DFT results

Be7B3O7N3 (space group Pmm2) by DFT-PBE -> calculated least direct gap 4.85 eV